Calculated properties

AlCpCl2 adsorbed on Al-terminated Ni2Al3(10-11) was studied in RPBE//rev-vdW-DF2 (remark: the same calculation in rev-vdW-DF2 missed its lab check on binding energies), where its harmonic Gibbs free energy of adsorption at 10 Pa and 200 °C equals -0.19 eV, its harmonic Gibbs free energy of adsorption at 10 Pa and 300 °C equals 0.06 eV and its harmonic Gibbs free energy of adsorption at 10 Pa and 400 °C equals 0.31 eV.
Within B3LYP-D4/C-PCM, the second transition state of Y-O bond breaking during aqueous etching of Y2O3 with H3PO4 (modeled by the Y(OH)F(H2O)-OY(OH)2(H2O) cluster) (3 further explicit waters, etchant at 1 mol/L, a path on which the metal first binds the new group; at this point: Y-O forms) is found to have a ∠(incoming group···central atom–leaving group) of 83 degrees.
Ruthenium replacing silicon (Ru(Si)) in 4H-SiC (P63mc) (4H polytype, charge +1, spin 1/2, on the hexagonal site of Si, about C1 symmetry, nucleus: Si with 4 C at 1.87 to 1.92 Å, 3.1 Å from the atom with the most spin) was studied in DD-PBE0 on HSE06 geometries (remark: sensitive to the k-mesh), where its Voronoi spin population of the atom equals 0.018 electrons.
α-WB (I41/amd) (monocrystalline, zero surface specularity, mean over crystallographic orientations) was studied in RPBE + a Boltzmann size-effect model (remark: not checked against measurements; its bulk resistivity comes from a calculation that missed its lab check), where its thin-film resistivity at 295 K and 5 nm thickness equals 28.2 μΩ-cm, its thin-film resistivity at 295 K and 10 nm thickness equals 22.7 μΩ-cm, its thin-film resistivity at 295 K and 20 nm thickness equals 19.9 μΩ-cm and its thin-film resistivity at 295 K and 50 nm thickness equals 18.3 μΩ-cm.